First-principles data

Q: What does r2SCAN-D4//ωB97X-D3(BJ) give for the gas-phase abstraction Ru(cymene)(tmm) + F → Ru(cyclo[C(CH(CH3)2)CHCHC(CH2)CHCH])(tmm) + HF (cymene: p-cymene, tmm: trimethylenemethane) (remark: the same calculation in ωB97M-V missed its lab check on transition metals' reaction enthalpies)?
A: The heat of reaction ΔH at 298 K is -198.7 kJ mol⁻¹.